DFT results

free-standing (001) slab of monoclinic (P21/c) Hf0.5Zr0.5O2 with 6 cation layers, 2×1 cell with Hf and Zr in alternating planes, unpassivated surfaces, 2 Ga replacing Hf and 1 O vacancy per 53-Å² cell, dopants in the outer cation layer at the side with the lower vacuum level before doping | PBEsol on r2SCAN+rVV10 geometries (remark: the same calculation in r2SCAN+rVV10 missed its lab check; the doped film is only metastable with the dopants in the middle) | segregation energy from the film's middle (negative if favorable) -0.996 eV per Ga